Computed values

| compound | space group | case | method | remark | result |
|---|---|---|---|---|---|
| Nb1 O6 Sr2 Ti1 | P4/mmm | - | DFT-PBEsol | - | volumetric mass density 5.502 g cm⁻³; avg. NN distance r_NN 2.123 Å; cell length a 3.962 Å; unit-cell edge length c 7.920 Å; Nb-site bond length averaged over the 6 nearest neighbours 1.985 Å |
| N1 Ta1 | P6_3/mmc | - | DFT (LDA) | doubtful | avg. Fermi velocity v_F 4.981 10⁵ m/s |
| Fe1 Sb2 | I4/mcm | uniaxially strained by +1% along [001], zero transverse strain | MACE-MPA-0 (machine-learned potential) | - | E(ε) − E(0) 0.832 meV per atom; uniaxial stress (tension positive) 1.329 GPa |
| alpha-quartz BeF2 | - | (0001)-plane biaxial strain: +1.5% | DFT-PBEsol | - | static dielectric constant ε_0 3.5 |
| O6 Sr2 Ti1 Zr1 | Pmm2 | - | DFT-PBE | - | volumetric mass density 4.999 g cm⁻³; avg. NN distance r_NN 2.094 Å; cell length a 4.060 Å; unit-cell edge length b 8.034 Å; unit-cell edge length c 4.179 Å; Sr-site bond length averaged over the 8 nearest neighbours 2.778 Å |
| As1 Li2 O6 Ta1 | R-3 | - | PBE+U | - | orientationally averaged effective hole mass (harmonic average) 2.277 m₀ |
| Sr2RuTaO6 | P4/mmm | - | MACE-MPA-0 (machine-learned potential) | without LO-TO splitting | maximum zone-center phonon frequency (no LO-TO splitting) 657 cm⁻¹ |
| Al2 Ga1 | I4/mmm | ε_[100] = -1.6%, uniaxial | DFT-PBE | doubtful: the k-mesh, or the interpolation on it, may be too coarse | near-Fermi-level density of states (DOS, window half-width ≈ 0.2 eV) 0.342 states/eV per atom; avg. Fermi velocity v_F 13.22 10⁵ m/s |